{"compound": "amorphous InGaZnO4 with 6.9 OH per nm²", "system": "surface Ga atom (bonded to 3 O, and to O of the adsorbate; 1.2 Å below the adsorbate-free surface's top heavy atom) beside reacted MeOH (split into CH3O (on Ga) and H (on O)), coverage 0.86 per nm²", "method": "PBEsol ΔSCF on r2SCAN+rVV10 geometries", "remark": "its lab check passed, but had no case like this; one small patch, and a learned potential made the glass; the surface is metastable, as it has a lower form; its calibration, in a metal, may not carry over; other products may be lower", "Ga 2p3/2 binding energy (referenced to the vacuum level of the adsorbate-free surface, calibrated to one measured line) [eV]": 1121.86}